Calculated properties

Formula & Space group & Case & Functional & Remark & Result \\
\hline
Pt2Zn3Sn2 & P63/mmc, hexagonal & Mg dopant on a Sn site (MgSn), 1 in 12 & HSE06 hybrid DFT & - & energy of substitution -0.29 eV \\
Zn3Se2Te & I-4m2, tetragonal & P dopant on a Se site (PSe), 1 in 10 & r2SCAN meta-GGA & - & cell length a 4.098 angstrom; c lattice constant 17.41 angstrom; average bond length at the dopant site (4 nearest neighbors) 2.311 angstrom; volumetric strain based on volume per atom -1.010 % \\
ZrSiO4 & I41/amd & C substituting for O, 1 in 24 & TM & doubtful: it includes the strain energy of another functional's geometry & energy of substitution 8.51 eV \\
YSc2InN4 & Imma, orthorhombic & - & SevenNet-l3i5 (machine-learned potential) & - & shear modulus (VRH average) 97.43 GPa; VRH Young's modulus 246.1 GPa; Poisson's ratio (Voigt–Reuss–Hill average) 0.263; polycrystalline longitudinal sound velocity 7.308 km s⁻¹; S-wave velocity of the polycrystalline material 4.144 km s⁻¹; θD from the mean sound velocity 586.6 K \\
NbRu2Fe & P4/mmm & (110) surface, 6.6 Å film & HSE06 hybrid DFT & doubtful & workfunction 4.61 eV \\
V4Pt5Au & P4/mmm, tetragonal & (110)-oriented surface, 7.6 Å film & HSE06 hybrid DFT & - & workfunction 4.88 eV \\
Mg2C3 & Pnnm & Ni substituting for C (2-fold site), 1 in 24 & DFT-LDA & doubtful: it includes the strain energy of another functional's geometry & energy of substitution 3.50 eV \\
Si4CGe3 & Pmm2, orthorhombic & Pb dopant on a Si site (PbSi) (site 8 of 8), 12.5% Pb & PBEsol+D3(BJ) & - & D(E) averaged from about 0.4 eV below to about 0.4 eV above EF 0.136 states/eV per atom \\